Computed values

Compound  Space group  System  Theory  Result
C2SiTi3  P63/mmc, #194  Li_Ti, lowest-energy inequivalent site  DFT-r2SCAN  Bader charge of Li 0.86 e; magnetic moment of Li 0 μB; relaxation volume 1.1 Å³; shortest Li-C distance 2.11 Å; shortest Li-Si distance 2.73 Å
alpha-quartz O2Si  -  Mg_Si-Li_i complex, charge -1, atom: Li with 4 O at 1.86 to 2.06 Å, part of the defect  DFT-r2SCAN  Bader charge of Li (ground state) 0.86 e
GaN  P63mc, #186  cleavage through a sheet of interstitial Li in the (10-10) plane, hexagonal wurtzite, lithium at 1.51 atoms per nm² or 1 per 4 primitive cells in the plane, uncharged cell, to be split between atomic planes 1.84 Å apart exposing Ga and N on both surfaces, Li embedded in the host before separation  DFT-r2SCAN  Bader charge of Li 0.85 e; shortest Li-N distance 1.947 Å; expansion normal to the sheet 0.08 Å
Ni3Si  Pm-3m, #221  lithium diffusion by exchange with a vacancy, Ni-site substitutional–vacancy pair, vacancy also on the Ni site  DFT-r2SCAN  Bader charge of Li (in the lowest state) 0.82 e; magnetic moment of Li (in the lowest state) 0 μB; relaxation volume (in the lowest state) -2.3 Å³; shortest Li-Ni distance (in the lowest state) 2.38 Å; shortest Li-Si distance (in the lowest state) 2.50 Å